Simulation summary

a hydrogen-like model (on r²SCAN's band mass) predicts that a Li substitutional on Mg (Li_Mg) in trigonal magnesium beryllium phosphide (MgBe2P2) (P-3m1) (remark: a hydrogen-like estimate) has a defect acceptor level above the valence band edge of 0.03 eV and a trap depth of the deepest defect level, relative to the nearest band edge of 0.03 eV.
a hydrogen-like model (on r²SCAN's band mass) predicts that a Sr substitutional on La (Sr_La) in tetragonal lanthanum zinc oxide (La2ZnO4) (I4/mmm) has a defect acceptor level above the valence band edge of 0.02 eV and a trap depth of the deepest defect level, relative to the nearest band edge of 0.02 eV.